elpasolite Rb2KAlF6 (Fm-3m): theory against experiment

Density. Calculations give 3.39 g/cm³ with GGA-PBE. Measurements give 3.554 g/cm³ (elpasolite, single crystal, 293 K, X-ray density, single-crystal X-ray diffraction).